Within transition-state theory on ωB97M-V//r2SCAN+rVV10, tetrakis(tert-butoxo)hafnium adsorbed on a full inhibitor layer of butanethiol (bound by BuSH + OH* → C4H9S* + H2O; 3.3 per nm²) on a-HfO$_{2}$ (6.7 OH/nm²) (simulation cell cross-section 1.19 nm²) (remark: not checked against measurements; crowded by its periodic images; one patch of a glass that a learned potential made; with estimated vibrations) is found to have an activation energy of non-dissociative desorption at 250 °C (Arrhenius) of 1.15 eV, a base-10 logarithm of the rate constant for desorption of the intact molecule in s⁻¹ at 150 °C of 7.1, a base-10 logarithm of the rate constant for desorption of the intact molecule in s⁻¹ at 250 °C of 9.8 and a base-10 logarithm of the rate constant for desorption of the intact molecule in s⁻¹ at 350 °C of 11.5.

Within DFT (r2SCAN), an In atom (bonded to 5 O; to 6 O without the defect; 2.38 Å from the defect) at an O vacancy (charge 0; the missing O was bonded to 3 In and 1 Ga; nearest metals In at 2.2 Å, Ga at 2.2 Å, In at 2.4 Å, In at 2.8 Å and In at 3.0 Å) in InGaZnO$_{4}$ in a low-density amorphous state at 5.53 g/cm³ (remark: not checked against measurements; a learned potential made the glass; with the core hole its sign may differ) is found to have an initial-state contribution to the In 1s binding energy shift from the average over In atoms in the defect-free film of 0.24 eV and an initial-state ΔBE(In 1s) vs. the same atom without the defect of 0.33 eV.

the gas-phase reaction S(NEtMe)2 → S(NHMe)(NEtMe) + C2H4 was studied in r2SCAN-D4//PBE0-D3(BJ) (remark: not checked against measurements), where its ΔH‡ (298 K), one step equals 262.4 kJ/mol.

Within transition-state theory on r2SCAN+rVV10, the reaction SiH3CH3(g) → SiH2CH3* + H* (dissociative adsorption) at the two atoms of one dimer (bare Si and bare Si) on clean Si(001)-(2×1) with a single subsurface Ga dopant atom just under the site (periodic surface cell, 2.36 nm²) (remark: this method missed its lab check on barriers) is found to have a log₁₀ of the rate of crossing the barrier from the gas, per free site, in s⁻¹, at p = 1 Torr and T = 400 °C of 3.1, a log₁₀ of the rate of crossing the barrier from the gas, per free site, in s⁻¹, at p = 1 Torr and T = 600 °C of 2.8, a log₁₀ of the rate of crossing the barrier from the gas, per free site, in s⁻¹, at p = 1 Torr and T = 800 °C of 2.7, a log₁₀ of the rate of crossing the barrier from the gas, per free site, in s⁻¹, at p = 1 Torr and T = 1000 °C of 2.6, a log10 of the rate constant in s⁻¹ from the adsorbed state at 400 °C of 9.7 and a log10 of the rate constant in s⁻¹ from the adsorbed state at 600 °C of 10.3.

A Zn atom (bonded to 3 O; to 4 O without the defect; 2.11 Å from the defect) at an O vacancy (charge 0; the missing O was bonded to 2 In and 2 Zn; nearest metals Zn at 1.6 Å, In at 2.0 Å, Zn at 2.1 Å, In at 2.3 Å and Zn at 3.4 Å) in amorphous indium-zinc oxide (1:1 In:Zn) was studied in LAK on r2SCAN geometries (remark: such values missed their lab check; a learned potential made the glass; it may ionize in a larger cell; the sign means little, as η is near 1), where its C_Q(⁶⁷Zn) equals 38.4 MHz.

BaPd (Cmcm) (r2SCAN-relaxed structure, a < c < b) was studied in LAK, where its ρ₀λ product along a (constant mean free path approximation) equals 132 ×10⁻¹⁶ Ω m², its b-axis ρ₀λ figure of merit in the constant-mean-free-path approximation equals 120 ×10⁻¹⁶ Ω m², its ρ₀λ product along c (constant mean free path approximation) equals 67.6 ×10⁻¹⁶ Ω m² and its resistivity-mean free path product ρλ in the constant-λ approximation (from the orientationally averaged conductivity) equals 97.9 ×10⁻¹⁶ Ω m².

the Σ57 (445)[1-10] symmetric tilt grain boundary in fcc Rh was studied in LAK + Landauer transport (remark: the same calculation in r2SCAN missed its lab check), where its areal resistance equals 0.226 fΩ m², its mean electron reflectivity equals 33.6 % and its area-normalised Landauer conductance, G/A equals 1.490 ×10¹⁵ S/m².

A Ga atom (bonded to 4 O; 2.56 Å from the defect) at interstitial H (charge -1; as H on metal; nearest metals Ga at 1.6 Å, Ga at 2.3 Å, Ga at 2.6 Å, Ga at 2.7 Å and Ga at 3.1 Å) in amorphous Ga2O3 was studied in DFT (r2SCAN) (remark: such values missed their lab check; a learned potential made the glass; usually not the lowest form at this charge; includes a lasting rearrangement of the glass), where its ⁷¹Ga quadrupole coupling C_Q (eQV_zz/h) equals -7.3 MHz and its quadrupolar asymmetry parameter η$_{Q}$ equals 0.32.

Within DFT-PBEsol, C atoms randomly occupying interstitial sites in molybdenum (Im$\bar{3}$m) (concentration of 12.0 per 100 host sites) is found to have a typical nearest-neighbour C–C separation of 3.49 Å, a typical d$_{NN}$(C→Mo) of 1.99 Å and a typical nearest-neighbour Mo–Mo separation of 2.61 Å.

An O atom (bonded to 1 Ga and 3 Zn; 3.67 Å from the defect) at interstitial H (charge +1; as a hydroxyl; nearest metals Zn at 2.5 Å, Zn at 2.5 Å, Zn at 2.5 Å, In at 2.6 Å and In at 2.7 Å) in amorphous indium gallium zinc oxide with an atomic ratio of In:Ga:Zn = 2:1:2 was studied in HSE06 on r2SCAN geometries (remark: such values missed their lab check; a learned potential made the glass; the structure isn't a minimum in HSE06), where its C_Q(¹⁷O) equals 2.76 MHz.

Within CCSD(T)//PBE0-D3(BJ), the gas-phase reaction MnCp(C2Me2)(CO)2 → MnCp(C2Me2)(CO) + CO (C2Me2: 2-butyne) (remark: a ground state's spin is unsure) is found to have a bond dissociation enthalpy (BDE) at 298 K of 141.3 kJ/mol.

Within RPBE//rev-vdW-DF2, the reaction 5 TaF5(g) + 37/4 SiHCl3(g) + 37/4 H2(g) → Ta5Si3(s) + 25/4 SiF4(g) + 111/4 HCl(g) (remark: this method missed its lab check, putting depositions too far uphill) is found to have a reaction energy without zero-point or thermal corrections of 12.30 eV, a reaction Gibbs energy at 200 °C with all gaseous species at partial pressures of 1 bar of 6.26 eV, a reaction Gibbs energy at 300 °C with all gaseous species at partial pressures of 1 bar of 5.00 eV and a reaction Gibbs energy at 400 °C with all gaseous species at partial pressures of 1 bar of 3.76 eV.

An In atom (bonded to 5 O; 3.95 Å from the defect) at interstitial H (charge -1; as a hydroxyl; nearest metals Ga at 2.5 Å, Ga at 2.6 Å, Zn at 2.6 Å, In at 2.8 Å and Ga at 2.8 Å) in amorphous In-Ga-Zn oxide (In:Ga:Zn = 1:2:1) was studied in HSE06 on r2SCAN geometries (remark: such values missed their lab check, which had only other elements; a learned potential made the glass; it may ionize in a larger cell; metals trap two of the electrons, and in HSE06 such forms are almost never as stable as charge +1), where its C_Q(¹¹⁵In) equals -331 MHz.

The reaction HfI4 → HfI3* + I* at a full inhibitor layer of aniline (bound by aniline → C6H6N* + ½ H2; 1.9 per nm²) on clean Ru(0001) surface (simulation cell cross-section 1.57 nm²) was studied in optB88-vdW//r2SCAN+rVV10 (remark: not checked against measurements; the inhibitors move aside, over an unknown barrier), where its energy change of reaction from isolated reactants to adsorbed products equals -3.70 eV.

Within RPBE on r2SCAN geometries, a neutral C vacancy defect in molybdenum monocarbide (P$\bar{6}$m2) (Δμ$_{i}$ ≤ 0 and vacancy E$_{f}$ ≥ 0 as the only bounds on the rich limits, no limits from other compounds) (remark: not checked against measurements) is found to have a formation energy under Mo-rich conditions of 1.50 eV and a formation energy under C-rich conditions of 1.87 eV.

An O atom (bonded to 3 In; to 3 In and 1 Zn without the defect; 3.09 Å from the defect) at interstitial H (charge -1; as H on metal; nearest metals Zn at 1.7 Å, In at 1.9 Å, In at 2.9 Å, Zn at 3.1 Å and In at 3.5 Å) in amorphous indium gallium zinc oxide with an atomic ratio of In:Ga:Zn = 5:1:3 was studied in LAK on r2SCAN geometries (remark: such values missed their lab check; a learned potential made the glass; usually not the lowest form at this charge; includes a lasting rearrangement of the glass), where its C_Q(¹⁷O) equals 3.63 MHz.

Within r2SCAN+rVV10, EtOH adsorbed on bare cubic TaN(100), distorted (0.65 intact molecules per nm²) (remark: the thin slab distorts; the surface is metastable, as it has a lower form) is found to have a shortest bond from adsorbate O to surface Ta of 2.22 Å, a largest C-O bond length change upon adsorption of 0.022 Å and a largest O-H bond length change upon adsorption of 0.015 Å.

Within HISS, a near-interface Si vacancy in a pseudomorphic Si$_{0.75}$Ge$_{0.25}$/Si(001) heterostructure (4.8 Å into the Si$_{0.75}$Ge$_{0.25}$ from interface 1, site bonded to 4 Si) (remark: one site in one model; a nearby site is lower; a lower state of another sort isn't counted; includes a wider rearrangement of the stack; the same calculation in HSE06 missed its lab check) is found to have a trap energy E$_{T}$ − E$_{V}$ for the 0/-1 transition, with respect to the Si$_{0.75}$Ge$_{0.25}$ valence band of 0.67 eV and a trap energy E$_{T}$ − E$_{V}$ for the -1/-2 transition, with respect to the Si$_{0.75}$Ge$_{0.25}$ valence band of 0.97 eV.

Within ωB97M-V//ωB97X-D3(BJ), the gas-phase dissociative electron attachment e⁻ + SiMe2(OSiMe3)2 → SiMe2(OSiMe3)⁻ + OSiMe3 (parent molecule: octamethyltrisiloxane) (remark: not checked against measurements) is found to have a thermochemical onset at 0 K of 4.99 eV.

Nb on the Si site in beta-silicon nitride (ground-state configuration in each charge state) was studied in hybrid DFT (HSE06) (remark: the supercell may bias an open shell's anisotropy; not checked against measurements), where its Fermi level above E$_{V}$ at which the stable charge state changes between +1 and 0, for a hydrostatic volume change of -1.5% equals 2.598 eV, its Fermi level above E$_{V}$ at which the stable charge state changes between +1 and 0, for a hydrostatic volume change of +1.5% equals 2.525 eV, its CTL (+1/0) referenced to the valence band edge, -2% in-plane biaxial strain on (001) equals 2.587 eV, its CTL (+1/0) referenced to the valence band edge, +2% in-plane biaxial strain on (001) equals 2.546 eV, its (+1/0) charge transition level above the VBM at -1% strain under uniaxial stress along [100], most favorable defect orientation equals 2.546 eV and its (+1/0) charge transition level above the VBM at +1% strain under uniaxial stress along [100], most favorable defect orientation equals 2.548 eV.

Within r2SCAN on r2SCAN+rVV10 geometries, a free-standing (0001) film of 8 cation layers cut from layered hexagonal (P63/mmc) ZnO (Miller indices referred to a 3.4 × 3.4 × 4.4 Å cell, clean surface) (remark: not checked against measurements) is found to have a surface energy σ (mean of both faces) of 0.54 J m⁻², a formation energy E$_{f}$ with respect to bulk wurtzite (P63mc) of 203.1 meV per cation, an energy of the crystal that it was cut from relative to the bulk wurtzite (P63mc) phase of 118.4 meV per cation and an absolute vacuum-level difference between the two surfaces of 0.01 eV.

the reaction NHBr$_{2}$(g) + e⁻ → NBr$_{2}$⁺(g) + H(g) + 2e⁻ was studied in PBE0-D3(BJ)//ωB97X-D3(BJ) (remark: not checked against measurements), where its thermochemical onset at 0 K equals 12.94 eV.

Within a collision-limit estimate on ωB97M-V//PBE0-D3(BJ), the gas-phase reaction CoCp(C2Me2)(CO) → CoCp(CO) + butyne (C2Me2: 2-butyne, butyne: 2-butyne) (remark: not checked against measurements; unsure, as CCSD(T) disagrees; at the collision or kT/h limit) is found to have an upper-limit estimate of log10(k$_{∞}$ / s⁻¹) at T = 400 °C of 13.1.

SiHN(C(CH$_{3}$)(NCH$_{3}$))(CH$_{3}$)(a) fragmentation to SiN(C(CH$_{3}$)(NCH$_{3}$))(CH$_{3}$)(a) + H(a) on (111)-oriented NiSi$_{2}$ with a terminating layer of Si was studied in RPBE//rev-vdW-DF2, where its transition-state energy relative to the adsorbed reactant equals 0.23 eV.